crystal, functional, remark, result
WSi₂(110) (molybdenum disilicide type)/Pb(111) interface, r2SCAN+rVV10, -, interfacial cleavage energy 1.62 J m⁻²; work of adhesion (capped at twice the metal surface energy) 0.93 J m⁻²; contact angle 0 deg; interface distance d_int 2.60 Å
F-43m GaN(110) on R-3c GaBO3(10-11), r2SCAN+rVV10, -, work of separation (WoS) 1.71 J m⁻²; shortest interfacial contact distance 1.56 Å; interfacial dipole energy -0.38 eV
PtCoO₂(01−12) (delafossite type)/Ni(111) interface, r2SCAN+rVV10, -, interfacial cleavage energy 2.77 J m⁻²; work of adhesion (capped at twice the metal surface energy) 2.77 J m⁻²; contact angle 83 deg; interface distance d_int 1.76 Å
Fddd TiSi2(111) on Cmmm Nb5B6(010), r2SCAN+rVV10, -, work of separation (WoS) 4.24 J m⁻²; shortest interfacial contact distance 2.14 Å; junction contact potential 0.50 eV
cubic PbS(111) covered by cubic BaTe(100), r2SCAN+rVV10, -, work of separation (WoS) 0.32 J m⁻²; shortest interfacial contact distance 3.19 Å; interfacial dipole energy -0.08 eV
orthorhombic ScAlN₂(010) [wurtzite (10-10)] covered by cubic InP(110), r2SCAN+rVV10, -, work of separation (WoS) 1.32 J m⁻²; shortest interfacial contact distance 2.21 Å; interfacial dipole energy 2.27 eV
tetragonal InBi(001) covered by tetragonal Pt₂Si(101), r2SCAN+rVV10, -, work of separation (WoS) 1.34 J m⁻²; shortest interfacial contact distance 2.73 Å; junction contact potential 0.58 eV
cubic Ge(110) covered by tetragonal InGaAs₂(100) [zincblende (110)], r2SCAN+rVV10, -, interfacial separation energy per unit area 2.03 J m⁻²; shortest interfacial contact distance 2.44 Å; dipole at the interface -0.07 eV
TiB(210) (FeB type)/Pt(001) interface, r2SCAN+rVV10, this method failed its lab check, interfacial cleavage energy 5.52 J m⁻²; work of adhesion (capped at twice the metal surface energy) 5.00 J m⁻²; contact angle 0 deg
trigonal SrMg₂As₂(10-11) covered by orthorhombic AgCd₂GaS₄(010), r2SCAN+rVV10, -, work of separation (WoS) 0.70 J m⁻²; shortest interfacial contact distance 2.53 Å; interfacial dipole energy 1.69 eV
cubic K(110) covered by hexagonal Hf(0001), r2SCAN+rVV10, -, work of separation (WoS) 1.03 J m⁻²; shortest interfacial contact distance 3.46 Å; junction contact potential 2.25 eV
rhombohedral Bi₂Se₃(0001) covered by orthorhombic V₃B₄(112), r2SCAN+rVV10, this method failed a lab check: work of separation, work of separation (WoS) 1.10 J m⁻²
orthorhombic SrCO₃(101) covered by cubic TmIn₃(100), r2SCAN+rVV10, this method failed a lab check: work of separation, work of separation (WoS) 0.65 J m⁻²
tetragonal Ga₂Te₅(100) covered by hexagonal TaSi₂(10-11), r2SCAN+rVV10, this method failed a lab check: work of separation, work of separation (WoS) 1.25 J m⁻²
hexagonal Ba₄Ta₂O₉(0001) covered by cubic VH₂(111), r2SCAN+rVV10, this method failed a lab check: work of separation, work of separation (WoS) 0.23 J m⁻²
cubic CaSe(100) covered by orthorhombic BaTiO₃(100), r2SCAN+rVV10, -, work of separation (WoS) 1.51 J m⁻²; shortest interfacial contact distance 2.56 Å; interfacial dipole energy -0.22 eV